formula & symmetry & system & theory & remark & result \\
\hline
1T-titanium diselenide & - & substitutional Mg on the Ti site (Mg$_{\mathrm{Ti}}$), 1 of 9 replaced & r2SCAN+D3(BJ) & - & unit cell dimension a 3.559 Å; lattice parameter c 5.966 Å; mean distance between the dopant and its 6 nearest neighbours 2.649 Å; volumetric strain based on volume per atom 0.073 % \\
AuAl & P4/nmm & (101)-oriented surface, slab thickness = 8.8 Å & LDA (VWN) & - & N(E) within ~0.2 eV of E$_{F}$ 0.399 states/eV per atom \\
LiScAuAl & F-43m & (110) surface, 4.5 Å film & WC & - & conduction band minimum below the vacuum level 3.44 eV \\
Be$_{12}$Au & I4/mmm & neutral H at an interstitial site (H$_{\mathrm{i}}$), 52-atom supercell, Au-rich conditions & r2SCAN+SOC & - & energy of formation 1.25 eV \\
Ru$_{5}$Co & P-3m1 & substitutional Ag on the Ru site (Ag$_{\mathrm{Ru}}$) (site 5 of 5), dopant: Ag, 2.5% & GGA-PBEsol & - & unit cell dimension a 2.675 Å; lattice parameter c 25.07 Å; mean distance between the dopant and its 12 nearest neighbours 2.690 Å; volumetric strain based on volume per atom 0.464 % \\
Ba$_{2}$NiSbO$_{6}$ & Fm-3m & substitutional Sn on the Sb site (Sn$_{\mathrm{Sb}}$), 1 of 4 replaced & GGA-PBEsol & - & N(E) within ~0.4 eV of E$_{F}$ 0.498 states/eV per atom \\
Au2AgSn & P4/mmm & neutral Au vacancy, 32-atom cell & r2SCAN meta-GGA & - & N(E) within ~0.4 eV of E$_{F}$ 0.305 states/eV per atom \\
Sb$_{2}$SSeI$_{2}$ & Pm & free-standing 2D crystal, 1L & HISS+SOC & - & calculated bandgap energy 1.81 eV \\
ScZrRuGa & P4mm & - & GGA-PBEsol & without LO-TO splitting & highest Γ-point phonon frequency 277 cm⁻¹ \\
La$_{3}$Ag$_{4}$Sn$_{2}$Ge$_{2}$ & C2/m & (110)-oriented surface, slab thickness = 12.9 Å & HSE06 hybrid DFT & doubtful: it includes the strain energy of another functional's geometry & surface energy 1.07 J m⁻² \\
CuGaSTe & Cc & (010)-oriented surface, slab thickness = 12.0 Å & r2SCAN meta-GGA & - & calculated bandgap energy 1.46 eV \\
RhPd$_{3}$ & I4/mmm & (100)-oriented surface, slab thickness = 7.7 Å & r2SCAN meta-GGA & - & N(E) within ~0.2 eV of E$_{F}$ 1.256 states/eV per atom; spin polarisation near the Fermi level -39.62 %; max. atomic spin moment m$_{s}$ 1.291 μ_B \\
ordered Ta$_{0.25}$Nb$_{1.75}$N$_{3}$ & Pm & - & HISS & doubtful: the cells may differ in a second way, such as a distortion that only some of them made, so their differences needn't come from the stated change & N(E) within ~0.4 eV of E$_{F}$ 0.190 states/eV per atom \\
HfSn$_{2}$GeO$_{8}$ & Cmmm & (100)-oriented surface, slab thickness = 9.9 Å & WC & - & calculated bandgap energy 1.25 eV \\
TaRh$_{3}$ & - & (0001) surface slab, ~11 Å thick, outermost Rh replaced by Co & GGA-PBEsol & - & average nearest-neighbor distance ⟨d$_{NN}$⟩ 2.564 Å; z$_{max}$ − z$_{min}$ of the atomic positions 8.546 Å; first-neighbor distance from a substitutional site to the film's host atoms 2.518 Å \\
Nb$_{6}$VAl & Pm-3 & substitutional Mo on the vanadium site (Mo$_{\mathrm{V}}$), 1 of 4 replaced & r2SCAN-L & - & substitution energy -0.15 eV \\